First-principles data

rutile GeO2 in P42/mnm, (100) surface, 11.2 Å film / rigid-ion Morse (force field) / surface energy: 2.10 J/m²
CuPt-ordered In0.5Ga0.5P in R3m, (11-20) surface plane, slab thickness = 4.0 Å / r2SCAN / surface energy: 0.59 J/m²
B1 VC, (001) surface plane, slab thickness = 10.3 Å / PBEsol / surface energy: 1.51 J/m² [experiment: VC (Fm-3m): mean surface energy = 1.35 J/m²]
TiO2-II in Pbcn, (001) surface, 9.8 Å film / PBEsol / surface energy: 1.17 J/m² [experiment: TiO2 (rutile, P42/mnm): mean surface energy = 2.2 J/m² (calorimetry)]
TiPdSi2 in Pmc21, (010) surface plane, slab thickness = 14.3 Å / MACE-MPA-0 (machine-learned potential) / surface energy: 1.36 J/m²
Ba2TiNbS6 in P-3m1, (10-10) surface plane, slab thickness = 17.3 Å / PBE (remark: doubtful: it includes the strain energy of another functional's geometry) / surface energy: 0.29 J/m²
PdNi in R-3m, (11-20) surface plane, slab thickness = 4.0 Å / PBEsol / surface energy: 2.15 J/m²
BiSb in R3m, (11-20) surface plane, slab thickness = 4.4 Å / PBEsol (remark: doubtful: it includes the strain energy of another functional's geometry) / surface energy: 0.36 J/m²
ordered Mg0.5Hg0.5Se0.5Te0.5 in R3m, (11-20) surface plane, slab thickness = 6.7 Å / SevenNet-l3i5 (machine-learned potential) / surface energy: 0.22 J/m²
Sc2Al in P63/mmc, (11-20) surface plane, slab thickness = 7.3 Å / PET-OMat-S (machine-learned potential) / surface energy: 1.21 J/m²
TaMnGe4 in C2/m, (100) surface plane, slab thickness = 16.5 Å / PBEsol / surface energy: 1.19 J/m²
In2GaAsSb2 in Imm2, (010) surface plane, slab thickness = 20.2 Å / PET-OMAD-S+D3(BJ) (machine-learned potential) / surface energy: 0.68 J/m²